{"compound": "B1 AgBr", "expt.": "longitudinal speed of sound = 2.9 km/s, Debye temperature = 144 K (298 K, calorimetric, fitted to room-temperature data)", "method": "PET-OMAD-S (machine-learned potential)", "speed of sound (longitudinal, polycrystalline) [km s⁻¹]": 3.044, "transverse acoustic velocity v_T in polycrystalline form [km s⁻¹]": 1.172, "Debye temperature (elastic) [K]": 139.4}
{"compound": "TaCu", "space_group": "P4/nmm", "method": "PET-OMat-S (machine-learned potential)", "softest optical mode frequency at q = 0 (negative if unstable) [cm⁻¹]": 101.8}
{"compound": "zinc-blende BeS", "space_group": "F-43m", "system": "-2% uniaxial strain along [110]", "method": "r²SCAN", "strain-induced change in total energy [meV per atom]": 3.365, "uniaxial tensile stress (negative in compression) [GPa]": -3.701}
{"compound": "TaSc2LiO6", "space_group": "R3", "system": "(0001) in-plane biaxial strain of +2.25%", "method": "r²SCAN", "remark": "without LO-TO splitting", "highest-frequency Γ mode without LO–TO splitting [cm⁻¹]": 730}